Simulation summary

ordered Ba<sub>0.5</sub>Sr<sub>0.5</sub>Ca<sub>2</sub>PAs in I4mm, No. 107 by MS2 -> average volume per atom 35.0 Å3/atom
gallium orthotantalate (GaTaO<sub>4</sub>) in P2<sub>1</sub>2<sub>1</sub>2, No. 18 by DFT (PBEsol) -> energy relative to the ordered P2/c structure 46.71 meV/atom
SnGe5Se5Te in P3m1 by DFT (PBEsol) -> calculated smallest direct gap 0.464 eV
AuPbSeF in P4/nmm, No. 129 by DFT-LDA -> hole effective mass (harmonic mean over directions) 0.338 m0
Nb<sub>7</sub>Cr in I4/mmm, No. 139 by GFN1-xTB (tight binding) -> G<sub>VRH</sub> 41.08 GPa, VRH-averaged elastic modulus E 110.8 GPa, elastic modulus C<sub>11</sub> 181.8 GPa, elastic modulus C<sub>12</sub> 81.87 GPa, elastic modulus C<sub>13</sub> 100.9 GPa, elastic modulus C<sub>33</sub> 166.8 GPa
BeCdHgTe<sub>3</sub> in Cm, No. 8 by TASK -> hole effective mass (harmonic mean over directions) 0.266 m0
In8AlGaP6Sb4 in C2 by EV93 -> calculated bandgap energy 0.41 eV
MgAg2SiTe4 in I-42m by HSE06 hybrid DFT -> m<sub>e</sub>* 0.16 m0
Bi2VAsO8 in I-4 by AM05 -> formation energy from the elements -1.59 eV per atom
Hf2PtSe3Te3 in Cm by HSE12 -> calculated bandgap energy 0.90 eV
OsTlBr6 in R-3m, +1.5% uniaxial strain along [11-20] by MS2 -> net magnetization 0.00 μB per atom
Mo<sub>15</sub>Sn<sub>2</sub>Se<sub>19</sub> in R-3c, No. 167 by CAM-B3LYP -> average volume per atom 23.2 Å3/atom
monoclinic yttrium sesquioxide in C2/m, No. 12, (010)-plane biaxial strain: +3% by GW (G0W0@HSE06) -> calculated bandgap energy 6.06 eV [measured: unstrained Y2O3 (Ia-3): band gap 5.6 eV (approximate value)]
MnFe4Ni3 in C2 by r2SCAN meta-GGA -> average volume per atom 11.7 Å3/atom
Mg6PbO8 in Fm-3m by vdW-DF-cx -> lowest optical phonon frequency at Γ (imaginary shown as negative) 147.4 1/cm
NiCu<sub>6</sub> in R-3, No. 148 by HSE06 hybrid DFT -> calculated bandgap energy 0.00 eV